Computed values

ScTe in P6₃/mmc, no. 194 by DFT-HSE06 => lowest optical phonon frequency at Γ (imaginary shown as negative) 75.98 cm⁻¹
GeSi10C in P3m1, -3% biaxial strain in the (0001) plane by DFT-PBEsol => lowest optical phonon frequency at Γ (imaginary shown as negative) 61.50 cm⁻¹